{"compound": "a bilayer of α-In2Se3 (fourfold side down) sliding from AbBcA BcCaB to AbBcA CaAbC stacking", "system": "sites lettered from the bottom, anions in capitals", "method": "rev-vdW-DF2", "remark": "not checked against measurements; rough, as the gap is nearly or fully closed; a layer's own planes slip at some shifts, so it may keep its form only by symmetry; sensitive to the choice of valence shells; a change to the β form may be easier than sliding", "sliding barrier (out of AbBcA BcCaB stacking) [meV per unit cell]": 29.81, "sliding barrier per area (out of AbBcA BcCaB stacking) [meV/Å²]": 2.092, "sliding barrier (out of AbBcA CaAbC stacking) [meV per unit cell]": 16.08}
{"compound": "bcc Mo(100) surface with one Si adatom per surface cell", "system": "159 Å² surface cell", "method": "DFT (r2SCAN)", "remark": "not checked against measurements; the bare face reconstructs in this cell", "share of surface-reflected electrons that conserve k∥": 0.72, "fraction of electrons reflected into a different band": 0.42}
{"compound": "F occupying the oxygen site in underdense a-InGaZnO4 (ρ = 5.24 g cm⁻³)", "system": "at an O site originally bonded to Ga at 1.82 Å, Ga at 1.89 Å, Zn at 2.03 Å", "method": "hybrid DFT (HSE06)", "remark": "a learned potential made the glass; not checked against measurements; one site in one model", "energy of reaction of ½F2 with the oxygen vacancy of charge 0 to give a filled site of charge +1 (Fermi level at the bottom of the conduction band, negative if energetically favourable) [eV]": -4.72, "energy of reaction of ½F2 with the oxygen vacancy of charge +2 to give a filled site of charge +1 (Fermi level at the bottom of the conduction band, negative if energetically favourable) [eV]": -4.23}
{"compound": "Ge–Si bond oxidation by peracetic acid (PAA) in water for the Ge(OSiH3)(SiH3)2-SiH3 cluster model of SiGe beneath its native oxide", "system": "3 further explicit waters, etchant at 1 mol/L, an alternative to the lowest path found, one-step oxidation", "method": "PBE0-D3(BJ)/SMD//B3LYP-D4", "remark": "this method missed its lab check; ωB97M-V's barriers for Ge and SiGe are far above those from measured etch rates", "effective activation Gibbs energy at 25 °C (maximum rise above the lowest preceding minimum, reactants included) [kJ/mol]": 81.4}
{"compound": "amorphous SiO2 with 4.1 Si-CH3 per nm²", "system": "full inhibitor layer of aniline (bound by aniline → C6H6N* + H*, opening a bond of the surface), 1.45 nm² cell, 2.8 molecules per nm²", "method": "optB88-vdW//r2SCAN+rVV10", "remark": "r2SCAN+rVV10 missed its lab check on layers' densities and losses; one patch of a glass that a learned potential made; sensitive to the site; the slab may have a lower form; this layer may not form", "mean energy of reaction per molecule [eV]": -0.81, "ΔE_rxn for re-adsorbing the most weakly bound molecule [eV]": -0.29}
{"compound": "dissociative electron attachment to gas-phase CHF2Cl yielding F⁻ and CHFCl", "method": "PBE0-D3(BJ)//ωB97X-D3(BJ)", "remark": "not checked against measurements", "thermodynamic energy threshold E_thr at 0 K [eV]": 1.68}
{"compound": "surface-bound CH3O on the mixed Ni/Si-terminated (111) plane of NiSi", "system": "1.16 nm² cell", "method": "r2SCAN+rVV10//rev-vdW-DF2", "remark": "not checked against measurements; the surface itself rearranges; at best metastable in rev-vdW-DF2; may be far too high, as forms that rebuild the surface were set aside", "adsorbate formation energy, averaged over all adsorbates at 12.1/nm², with respect to CH4(g), H2O(g) and H2(g) [eV]": 0.88}
{"compound": "the reaction Ti(CH3C(CH3)O)* → Ti* + CH3C(CH3)O* on Si-terminated C54-TiSi2(111)", "method": "optB88-vdW//rev-vdW-DF2", "remark": "this method puts whole depositions too far uphill", "reaction energy for separately adsorbed reactants and products [eV]": 0.82}
{"compound": "gas-phase ligand exchange Ru(CH3)Cp(CO)2 + SiH2Cl2 → RuCpCl(CO)2 + SiH2ClCH3", "method": "transition-state theory with Eckart tunneling on PBE0-D3(BJ)//ωB97X-D3(BJ)", "remark": "not checked against measurements; part of the path wasn't followed, so the barrier may be higher", "log10 of the high-pressure-limit rate constant (cm³ molecule⁻¹ s⁻¹) at 100 °C": -33.8, "log10 of the high-pressure-limit rate constant (cm³ molecule⁻¹ s⁻¹) at 200 °C": -29.8, "log10 of the high-pressure-limit rate constant (cm³ molecule⁻¹ s⁻¹) at 300 °C": -27.2, "log10 of the high-pressure-limit rate constant (cm³ molecule⁻¹ s⁻¹) at 400 °C": -25.4}
{"compound": "Mn in place of one Ta atom in the top plane of the Ta(110) surface", "method": "RPBE on rescaled rev-vdW-DF2 geometries", "remark": "the same calculation in rev-vdW-DF2 missed its lab check on pure metals; a lower magnetic state may have been missed", "substitution energy E_sub (references: gas-phase Mn atom, bulk solid Ta) [eV]": -3.16}
{"compound": "silicon at the coincidence-lattice interface of rhodium (111) with the nitrogen-terminated (111) face of TiN", "system": "substituting on the most compressed Rh site, one solute atom per 1.00 nm², matched at 16:13 surface cells, rotated by 13.9°, TiN strained by -0.4% and -0.4%", "method": "DFT (r2SCAN)", "remark": "not checked against measurements; an idealized interface, with no sites tried inside the TiN", "impurity segregation energy with respect to the substitutional position in bulk Rh (negative = attractive) [eV]": -0.16}
{"compound": "W5Si3", "space_group": "I4/mcm", "method": "rev-vdW-DF2", "harmonic formation enthalpy at 298 K [eV per atom]": -0.137}
{"compound": "wz-AlN with Hf and compensating vacancies on 18.8% and 6.25% of the cation lattice sites, respectively", "system": "stress-free, one quasi-random Al36Hf9N48 cell, single domain", "method": "DFT (r2SCAN)", "remark": "the same calculation in r2SCAN+rVV10 missed its lab check", "piezo coefficient d33 [pm/V]": 17.9, "piezo coefficient d31 [pm/V]": -5.3, "piezo coefficient d15 [pm/V]": -3.0, "effective piezoelectric coefficient d33,f of a clamped film along c [pm/V]": 12.88}
{"compound": "the gas-phase reaction [SbF3]2 → 2 SbF3", "method": "r2SCAN-D4//PBE0-D3(BJ)", "remark": "not checked against measurements; the dimer is a loose pair", "ΔH_diss at 298 K [kJ/mol]": 44.4}
{"compound": "Si42C10O64 model of amorphous silicon oxycarbide containing 9 at.% carbon and no hydrogen", "system": "one NO molecule, at one cell's lowest site, centred 3.04 Å from the nearest atom of the undisturbed glass, closest contact N to O 2.99 Å", "method": "PBE0-D3(BJ) on r2SCAN+rVV10 geometries", "remark": "not checked against measurements; the glass is a bond-switching model; the search can miss sites where the gas takes an electron or reacts", "insertion energy (from the gas phase, negative when bound) [eV]": -0.31}
{"compound": "the reaction RuHCl3* + H* → RuCl3* + H2* on Ru(0001)", "method": "rev-vdW-DF2", "remark": "this method puts whole depositions too far uphill", "reaction energy for separately adsorbed reactants and products [eV]": 0.89}
{"compound": "diamond cubic Si", "space_group": "Fd-3m", "system": "Ni on Si's site, charge +1, spin 1/2, about C3v symmetry, nucleus: Si with 4 Si at 2.35 to 2.37 Å, 5.99 Å from the atom with the most spin, mean of 3 alike", "method": "PBEsol on HSE06 geometries", "remark": "sensitive to the k-mesh; the isotropic part lacks core polarization", "isotropic hyperfine interaction with the ²⁹Si nucleus [MHz]": -5.93, "anisotropic ²⁹Si hyperfine constant b (A∥ = a + 2b) [MHz]": -1.62}
{"compound": "amorphous oxide of In and Zn in the atomic ratio 1:5", "system": "Zn atom (neighbours O at 1.89, 1.98 and 2.20 Å; H at 1.58 Å; nearest metal Zn at 2.56 Å; 1.58 Å from the defect) at an O vacancy holding two H (charge 0; as two H on metals; the missing O was bonded to 1 In and 3 Zn; nearest metals Zn at 2.0 Å, Zn at 2.1 Å, In at 2.4 Å, Zn at 2.6 Å and Zn at 2.6 Å)", "method": "DFT (r2SCAN)", "remark": "not checked against measurements; a learned potential made the glass; with the core hole its sign may differ", "ΔEB(Zn 1s, initial state) with respect to the pristine-film Zn average [eV]": 0.71, "initial-state ΔBE(Zn 1s) vs. the same atom without the defect [eV]": 0.17}
{"compound": "gas-phase reaction CH3CH(CH3)NCCH2 → CH3CHCH3 + CH2CN", "method": "ωB97M-V//PBE0-D3(BJ)", "remark": "not checked against measurements", "ΔrH(298 K) [kJ/mol]": 229.4}
{"compound": "3C-carborundum", "space_group": "F-43m", "system": "nitrogen at an interstitial site, 3C polytype, charge 0, spin 1/2, about C2v symmetry, nucleus: C with 4 Si at 1.85 to 1.89 Å, 2.79 Å from the atom with the most spin, mean of 4 alike", "method": "hybrid DFT (HSE06)", "isotropic HFCC for ¹³C [MHz]": 16.1, "¹³C anisotropic hyperfine parameter b (A∥ = a + 2b) [MHz]": 2.65, "N↑ − N↓ in the atom's Voronoi cell [electrons]": 0.024, "s contribution to the site's PAW-sphere spin magnetisation [electrons]": 0.003, "integrated p spin density inside the atomic PAW sphere [electrons]": 0.012}
{"compound": "surface reaction cyclo[CCCH2CHCCCHCH](ads) → cyclo[CCCHCHCCCHCH](ads) + H(ads) on IrAl(110) with mixed Al/Ir termination", "method": "r2SCAN+rVV10//rev-vdW-DF2", "remark": "the same calculation in rev-vdW-DF2 missed its lab check", "forward barrier Ea,fwd, referenced to the adsorbed reactant [eV]": 1.09}
{"compound": "O_i point defect near the interface of a-HfO2 on a-InGaZn4O7", "system": "2.8 Å into the amorphous InGaZn4O7 from interface 1, bonded to 1 In + 1 O + 1 Zn at charge +1, bonded to 1 Ga + 3 Zn at charge -2, Fermi level at the VBM of amorphous InGaZn4O7, against O2 molecules", "method": "DFT (r2SCAN)", "remark": "one site in one model; the defect moves or rebonds away from this site; its depth differs with its charge; not checked against measurements", "defect formation energy in charge state -1 [eV]": 1.84}
{"compound": "amorphous In-Ga-Zn oxide (In:Ga:Zn = 1:3:6)", "system": "O atom (bonded to 4 Zn; 3.80 Å from the defect) at interstitial H (charge +1; as a hydroxyl; nearest metals Zn at 2.4 Å, Zn at 2.5 Å, Zn at 2.5 Å, Zn at 2.6 Å and Ga at 2.8 Å)", "method": "DFT (r2SCAN)", "remark": "not checked against measurements; a learned potential made the glass; without the cell's charged background, about 0.2 eV higher per unit of positive charge; with the core hole its sign may differ", "ΔEB(O 1s, initial state) with respect to the pristine-film O average [eV]": -0.33, "initial-state ΔBE(O 1s) vs. the same atom without the defect [eV]": 0.08}
{"compound": "magnesia", "space_group": "Fm-3m", "system": "substitutional platinum on the magnesium site, in its lowest form at each charge", "method": "hybrid DFT (HSE06)", "remark": "not checked against measurements", "(2+/+) double donor level above the valence band [eV]": 2.73, "pressure coefficient of the (+2/+1) charge transition level with respect to the valence band edge [meV/GPa]": 1, "d[EC − ε(+2/+1)]/dP [meV/GPa]": 63}
{"compound": "the reaction Al(CH3)ClI* → Al(CH3)Cl* + I* on Al-terminated Al3Ti(110)", "method": "optB88-vdW//rev-vdW-DF2", "remark": "this method puts whole depositions too far uphill", "reaction energy for separately adsorbed reactants and products [eV]": 0.06}
{"compound": "clean Si(001)-(2×1) surface", "system": "reaction SbH3(g) → SbH2* + H* (dissociative adsorption) at the two atoms of one dimer (bare Ge and bare Ge), 2.36 nm² cell", "method": "transition-state theory on rev-vdW-DF2//r2SCAN+rVV10", "remark": "r2SCAN+rVV10 missed its lab check on barriers; a barrierless path may exist", "log10 k (s⁻¹) for barrier crossing from the adsorbed state, 800 °C": 9.6, "log10 k (s⁻¹) for barrier crossing from the adsorbed state, 1000 °C": 10.1}
{"compound": "a free-standing (100) film of 6 cation layers cut from monoclinic (P21/c) HfO2", "system": "with 1 × (O added as a peroxide) on each face per 27 Å² cell", "method": "PBEsol on r2SCAN+rVV10 geometries", "remark": "not checked against measurements", "γ_surf (mean of both faces, relative to the crystal and free O2 at 0 K) [J/m²]": 2.02, "E_form from bulk monoclinic P21/c and free molecular O2 at 0 K [meV per cation]": 572.5, "oxygen adsorption energy E_ads per adatom in the peroxo configuration, with respect to the clean film and O2 (exothermic if negative) [eV]": 0.353, "size of the vacuum-level shift from one face to the other [eV]": 0.87}
{"compound": "β-gallia", "space_group": "C2/m", "system": "substitutional germanium on the gallium site, on the 4i site with 4 O neighbours at a mean 1.85 Å, with the pure elements as reservoirs", "method": "r2SCAN with HSE06 band edges", "remark": "not checked against measurements", "E_form (EF at midgap) [eV]": 0.10, "ground-state defect charge for EF − EV = Eg/2 [e]": 1}
{"compound": "Si-doped polar orthorhombic ZrO2 (Pca2₁) with Si on 6.25% of cation sites", "system": "(111) film at -1% biaxial strain, one quasi-random Zr30Si2O64 cell", "method": "r2SCAN+rVV10", "mean Bader charge on Si atoms [e]": 3.31, "mean Bader charge on Zr atoms [e]": 2.69, "mean Bader charge on O atoms [e]": -1.36}
{"compound": "N on O's site in amorphous In-Ga-Zn oxide (In:Ga:Zn = 10:1:1)", "system": "at an O site originally bonded to In at 2.11 Å, In at 2.18 Å, In at 2.20 Å, In at 2.44 Å", "method": "HSE06 (relaxed in HSE06)", "remark": "a learned potential made the glass; not checked against measurements, and a related check on crystals missed; one site in one model", "energy of reaction of ½N2 with the oxygen vacancy of charge 0 to give a filled site of charge -1 (Fermi level at the bottom of the conduction band, negative if energetically favourable) [eV]": 1.02}
{"compound": "isolated C⁰–Sr⁰ atom pair", "system": "lowest electronic state found, head-on collision, by centre-of-mass energy", "method": "scalar-relativistic LDA", "remark": "not checked against measurements", "classical turning point at 1 eV [angstrom]": 1.545, "classical turning point at 3 eV [angstrom]": 1.439, "classical turning point at 10 eV [angstrom]": 1.251, "classical turning point at 30 eV [angstrom]": 1.049, "classical turning point at 100 eV [angstrom]": 0.819, "classical turning point at 300 eV [angstrom]": 0.599}
{"compound": "the gas-phase dissociation AlHI2 → AlHI + I", "method": "r2SCAN-D4//ωB97X-D3(BJ)", "remark": "not checked against measurements", "bond cleavage energy at 0 K [eV]": 3.39}